Calculated properties

1. Ni-site S at the commensurate NiAl(110)/TaN(0001) heterointerface, with TaN in the WC structure type and Ta-terminated, A = 1.51 nm² per solute, coincidence lattice of 13:20 surface meshes, azimuthal rotation 16.1°, TaN strained by 1.5% and -0.6%: r²SCAN (remark: not checked against measurements; an idealized interface, with no sites tried inside the TaN; the host has moments that may be an artifact; the conductor would break within itself first) free-surface segregation energy from a substitutional site in bulk NiAl (negative if bound) (solute on the NiAl fracture surface) -3.58 eV